Computed values

sX-LDA predicts that ZrTiPt2Si2 [P-4m2] (-4.5% biaxial strain in the (001) plane) has a calculated minimum direct band gap of 1.081 eV, an E_strain of 53.48 meV/atom and a mean biaxial stress (tension positive) of -10.86 GPa.

WC predicts that Ba2BiI [R-3m, No. 166] has a calculated minimum direct band gap of 0.976 eV.

DFT (r2SCAN) gives Li2AgBiBr6 [R3, No. 146] (+2% biaxial strain parallel to (0001)) a calculated minimum direct band gap of 3.230 eV.

hybrid DFT (HSE06) gives KYRuH6 [F-43m, No. 216] a calculated minimum direct band gap of 3.746 eV, a Hill-averaged shear modulus GH of 32.48 GPa, a modulus of elasticity (Hill average) of 83.21 GPa, an elastic stiffness coefficient c11 of 123.3 GPa, an elastic stiffness coefficient c12 of 33.18 GPa and an elastic stiffness coefficient c44 of 26.03 GPa.